crystal & space group & case & functional & remark & result \\
\hline
ordered Hg$_{0.5}$Zn$_{0.5}$Te & No. 115 & $\mathrm{Hg_{i}}$ & HSE06 hybrid DFT & further charges may be stable & transition level above valence band (+2/0) 0.89 eV; transition level below conduction band (+2/0) 0.08 eV \\
MoMgBa$_{2}$O$_{6}$ & No. 225 & $\mathrm{N_{O}}$ & r2SCAN with HSE06 band edges & further charges may be stable & transition level above valence band (+3/+2) 0.71 eV; transition level above valence band (+2/-1) 1.56 eV; transition level below conduction band (+2/-1) 1.89 eV \\
UK$_{2}$O$_{4}$ & No. 139 & $\mathrm{Co_{U}}$ & r2SCAN with HSE06 band edges & - & transition level above valence band (+2/+1) 0.79 eV \\
2H-WTe2 & P63/mmc & W vacancy & HSE06 hybrid DFT & - & transition level above valence band (-1/-2) 1.08 eV; transition level below conduction band (-1/-2) 0.16 eV \\
BiAlNi$_{2}$Ti$_{2}$ & No. 122 & $\mathrm{N_{Bi}}$ & HSE06 hybrid DFT & further charges may be stable & transition level above valence band (0/-1) 0.32 eV; transition level below conduction band (0/-1) 0.34 eV \\
Sb$_{2}$Te$_{2}$S & No. 166 & $\mathrm{Te_{Sb}}$ & HSE06 hybrid DFT & further charges may be stable & transition level above valence band (+1/-1) 0.34 eV; transition level below conduction band (+1/-1) 0.11 eV \\
24R-SiC & R3m & Si vacancy, site 3a at 0 0 0.71 & HSE06 hybrid DFT & - & transition level above valence band (+1/0) 1.98 eV; transition level below conduction band (+1/0) 0.63 eV; transition level above valence band (0/-1) 2.03 eV; transition level below conduction band (0/-1) 0.58 eV \\
Na$_{2}$LiN$_{3}$H$_{6}$ & No. 84 & $\mathrm{V_{H}}$, site 8k at 0.24 0.31 0.43 & r2SCAN with HSE06 band edges & - & transition level above valence band (+3/+2) 0.79 eV; transition level below conduction band (+3/+2) 3.20 eV; transition level above valence band (+2/+1) 1.66 eV; transition level below conduction band (+2/+1) 2.33 eV; transition level above valence band (+1/0) 1.94 eV; transition level below conduction band (+1/0) 2.05 eV \\
As$_{2}$TeSe$_{2}$ & No. 12 & $\mathrm{V_{Se}}$, site 4i at 0.14 0 0.97 & r2SCAN+rVV10 with HSE06 band edges & further charges may be stable & transition level above valence band (+2/0) 0.45 eV; transition level below conduction band (+2/0) 0.55 eV \\
IrSbAs & No. 14 & $\mathrm{V_{Sb}}$ & HSE06 hybrid DFT & - & transition level above valence band (+1/0) 0.39 eV; transition level below conduction band (+1/0) 0.89 eV; transition level above valence band (0/-1) 0.57 eV; transition level below conduction band (0/-1) 0.71 eV \\
zinc blende GaAs & - & $\mathrm{V_{As}}$ & HSE06 hybrid DFT & - & transition level above valence band (+1/0) 0.84 eV; transition level below conduction band (+1/0) 0.51 eV; transition level above valence band (0/-1) 0.99 eV; transition level below conduction band (0/-1) 0.36 eV; transition level above valence band (-1/-3) 1.10 eV; transition level below conduction band (-1/-3) 0.25 eV \\
MgBa$_{4}$Si$_{2}$N$_{6}$ & No. 70 & $\mathrm{V_{Si}}$ & HSE06 hybrid DFT & - & transition level above valence band (0/-1) 1.86 eV; transition level below conduction band (0/-1) 0.69 eV \\
CuAu-ordered GaSb$_{0.5}$As$_{0.5}$ & No. 115 & $\mathrm{Sb_{i}}$ & r2SCAN+rVV10 with HSE06 band edges & - & transition level above valence band (+1/0) 0.32 eV; transition level below conduction band (+1/0) 0.34 eV; transition level above valence band (0/-1) 0.36 eV; transition level below conduction band (0/-1) 0.30 eV \\
ZnCuAgSiTe$_{4}$ & No. 82 & $\mathrm{F_{Te}}$ & HSE06 hybrid DFT & further charges may be stable & transition level above valence band (+1/-1) 0.92 eV; transition level below conduction band (+1/-1) 0.06 eV \\
α-quartz GeO2 & P3121 & Al on Ge's site next to P on Ge's site & r2SCAN meta-GGA & the host may rearrange around Al_Ge–P_Ge(-2); Al_Ge–P_Ge(-2) may not be converged; at or just beyond a band edge in HSE06 & transition level above valence band (0/-2) 4.78 eV \\
Al$_{2}$BaTe$_{4}$ & No. 125 & $\mathrm{Al_{Te}}$ & r2SCAN+rVV10 with HSE06 band edges & further charges may be stable & transition level above valence band (+3/+1) 0.53 eV; transition level below conduction band (+3/+1) 1.72 eV \\